Task: estimate the r2SCAN+rVV10 result for wurtzite-structure GaN with 8.33% of its cation sites occupied by Dy (stress-free, one quasi-random Ga44Dy4N48 cell, uniform polarization reversal through the layered hexagonal structure).
Answer: mean travel of the anions relative to the cations 1.260 Å and effective charge of an anion over its travel -2.98 e

Task: estimate the r2SCAN+rVV10 result for polar orthorhombic (Pca21) ZrO2 with Ca on 3.12% of the cation sites and compensating vacancies on 1.56% of the O sites ((111) film at +2% biaxial strain, one quasi-random Zr31CaO63 cell, uniform polarization reversal with oxygen crossing the cation planes, through Pbcm).
Answer: mean travel of the anions relative to the cations 0.764 Å and effective charge of an anion over its travel -2.01 e

Q: What does r2SCAN+rVV10 give for polar orthorhombic (Pca21) ZrO2 with Bi on 18.8% of the cation sites and compensating vacancies on 4.69% of the O sites (stress-free, one quasi-random Zr26Bi6O61 cell, uniform polarization reversal with oxygen crossing the cation planes, through Pbcm) (remark: a more distorted form of the stress-free polar phase is lower)?
A: The mean travel of the anions relative to the cations is 0.741 Å and the effective charge of an anion over its travel is -2.10 e.

Q: What does r2SCAN+rVV10 give for polar orthorhombic (Pca21) ZrO2 with La on 6.25% of the cation sites, Ce on 3.12% of the cation sites and compensating vacancies on 1.56% of the O sites (stress-free, one quasi-random Zr29La2CeO63 cell, uniform polarization reversal with oxygen crossing the cation planes, through Pbcm)?
A: The mean travel of the anions relative to the cations is 0.745 Å and the effective charge of an anion over its travel is -2.02 e.

Task: estimate the r2SCAN+rVV10 result for Pca2₁ HfO2 ((111) film at +1% biaxial strain, uniform polarization reversal with oxygen crossing the cation planes, through Pbcm).
Answer: mean travel of the anions relative to the cations 0.710 Å and effective charge of an anion over its travel -2.05 e

Task: estimate the r2SCAN+rVV10 result for polar orthorhombic (Pca21) Hf0.5Zr0.5O2 with Sc on 6.25% of the cation sites and compensating vacancies on 1.56% of the O sites ((111) film at -2% biaxial strain, one quasi-random Hf15Zr15Sc2O63 cell, uniform polarization reversal with oxygen crossing the cation planes, through Pbcm).
Answer: mean travel of the anions relative to the cations 0.678 Å and effective charge of an anion over its travel -2.01 e

Q: What does r2SCAN+rVV10 give for V,N-codoped polar orthorhombic Hf0.5Zr0.5O2 (Pca2₁) with V on 6.25% of cation sites and N on 3.12% of anion sites (stress-free, one quasi-random Hf15Zr15V2O62N2 cell, uniform polarization reversal through the tetragonal structure)?
A: The mean travel of the anions relative to the cations is 0.530 Å and the effective charge of an anion over its travel is -1.95 e.

Task: estimate the r2SCAN+rVV10 result for polar orthorhombic (Pca21) Hf0.5Zr0.5O2 with Nb on 12.5% of the cation sites and N on 6.25% of the anion sites (stress-free, one quasi-random Hf14Zr14Nb4O60N4 cell, uniform polarization reversal with oxygen crossing the cation planes, through Pbcm).
Answer: mean travel of the anions relative to the cations 0.683 Å and effective charge of an anion over its travel -2.03 e

Q: What does r2SCAN+rVV10 give for polar orthorhombic (Pca21) ZrO2 with Ge on 12.5% of the cation sites, with the dopants filling adjacent cation planes in turn, normal to the polar phase's a axis (stress-free, Zr28Ge4O64 cell, uniform polarization reversal with oxygen crossing the cation planes, through Pbcm)?
A: The mean travel of the anions relative to the cations is 0.861 Å and the effective charge of an anion over its travel is -2.04 e.

Task: estimate the r2SCAN+rVV10 result for Gd,Ge-codoped polar orthorhombic (Pca2_1) ZrO2 with Gd on 6.25% and Ge on 3.12% of the cation sites and compensating vacancies on 1.56% of the O sites (stress-free, one quasi-random Zr29Gd2GeO63 cell, uniform polarization reversal with oxygen crossing the cation planes, through Pbcm).
Answer: mean travel of the anions relative to the cations 0.762 Å and effective charge of an anion over its travel -2.00 e

Q: What does r2SCAN+rVV10 give for polar orthorhombic (Pca21) Hf0.5Zr0.5O2 with La on 6.25% of the cation sites and compensating vacancies on 1.56% of the O sites ((001) film at +1% biaxial strain, one quasi-random Hf15Zr15La2O63 cell, uniform polarization reversal with oxygen crossing the cation planes, through Pbcm)?
A: The mean travel of the anions relative to the cations is 0.712 Å and the effective charge of an anion over its travel is -2.06 e.

Task: estimate the r2SCAN+rVV10 result for polar orthorhombic (Pca21) HfO2 with Mg on 3.12% of the cation sites and compensating vacancies on 1.56% of the O sites ((001) film at 0% biaxial strain, one quasi-random Hf31MgO63 cell, uniform polarization reversal through the tetragonal structure) (remark: the tetragonal structure is distorted).
Answer: mean travel of the anions relative to the cations 0.541 Å and effective charge of an anion over its travel -1.95 e